DFT results

| Crystal | System | Theory | Remark | Result |
|---|---|---|---|---|
| clean monoclinic ZrO<sub>2</sub>(-111) surface | N atom (bonded to H, C and Si, and to Zr of the surface; donating an H bond to O) of intact adsorbed SiH2(NHtBu)2, coverage 0.75 per nm² | PBEsol ΔSCF on r²SCAN+rVV10 geometries | its lab check passed, but had no case like this | BE(N 1s) relative to E<sub>vac</sub> of the surface prior to adsorption (single-line experimental calibration) 403.25 eV |
| bare β-Si<sub>3</sub>N<sub>4</sub> (0001) surface | surface N atom (bonded to 2 Si, and to C and Mo of the adsorbate; 0.3 Å below the adsorbate-free surface's top heavy atom) beside reacted Mo(CO)6 (split into C5MoO5 (on N and Si) and CO (on N and Si)), coverage 0.67 per nm² | r²SCAN ΔSCF on r²SCAN+rVV10 geometries | its lab check passed, but had no case like this; the surface is metastable, as it has a lower form; other products may be lower | BE(N 1s) relative to E<sub>vac</sub> of the surface prior to adsorption (single-line experimental calibration) 404.13 eV; N 1s relative binding energy (substrate line set to zero) 1.49 eV; N 1s initial-state shift vs. the substrate line 1.79 eV; screening component of the substrate-referenced nitrogen 1s binding-energy shift -0.30 eV |
| clean monoclinic HfO<sub>2</sub>(-111) surface | N atom (in C4H12NSi; bonded to 2 C and Si, and to Hf of the surface) of the adsorbed product of the step SiH2(NEt2)2 → SiH2(NEt2)* + NEt2*, coverage 0.76 per nm² | PBEsol ΔSCF on r²SCAN+rVV10 geometries | its lab check passed, but had no case like this; the product may have lower forms | BE(N 1s) relative to E<sub>vac</sub> of the surface prior to adsorption (single-line experimental calibration) 404.48 eV |
| α-cristobalite SiO<sub>2</sub>(101) with 4.9 Q³ silanols/nm² | N atom (in C6H20N4Ta; bonded to 2 C and Ta; one of 2 alike) of the adsorbed product of the step O-Ta(NMe2)4* + NH3 → O-Ta(NH2)(NMe2)3* + HNMe2 (earlier: Ta(NMe2)5 binds at O-H and loses NMe2 as HNMe2), coverage 0.61 per nm² | r²SCAN ΔSCF on r²SCAN+rVV10 geometries | its lab check passed, but had no case like this; the product may have lower forms | BE(N 1s) relative to E<sub>vac</sub> of the surface prior to adsorption (single-line experimental calibration) 403.67 eV |